Simulation summary

crystal	symmetry	system	method	remark	result
orthorhombic hafnium dioxide (HfO2)	Pca21	Ti replacing Hf paired with F replacing O, charge -1, spin 1, on the O site with 3 Hf at a mean 2.10 Å, about C1 symmetry, nucleus: Ti with 6 O at 2.16 to 2.39 Å and 1 F at 2.20 Å, part of the defect and with the most spin	HSE06	not checked against measurements; the electron may be partly the host's own	⁴⁷Ti quadrupolar coupling constant -24.5 MHz; asymmetry parameter of the electric-field-gradient (EFG) tensor 0.19
hafnium zirconate (HfZrO4)	Pc	Ti replacing Hf paired with Sr replacing Hf, polar orthorhombic phase, Hf and Zr in alternate (001) planes, charge -1, spin 1/2, about C1 symmetry, nucleus: Ti with 6 O at 1.77 to 2.22 Å, part of the defect, 3.87 Å from the atom with the most spin	HSE06	not checked against measurements; this charge is never the stable one	⁴⁷Ti quadrupolar coupling constant -35.5 MHz; asymmetry parameter of the electric-field-gradient (EFG) tensor 0.79
anatase titania	-	Ni replacing Ti, charge +1, spin 1/2, about Cs symmetry, nucleus: Ti with 6 O at 1.87 to 2.39 Å, 2.39 Å from the atom with the most spin	r²SCAN on HSE06 geometries	not checked against measurements; a lower, rearranged state exists	⁴⁷Ti quadrupolar coupling constant 32.9 MHz
antiferrodistortive strontium titanium oxide	-	Co replacing Ti, charge -1, spin 2, about C1 symmetry, nucleus: Ti with 6 O at 1.87 to 2.06 Å, 3.88 Å from the atom with the most spin	PBEsol on HSE06 geometries	not checked against measurements; the ground state is unsure; some of the distortion may be the host's own; the sign means little, as η is near 1	⁴⁷Ti quadrupolar coupling constant -4.67 MHz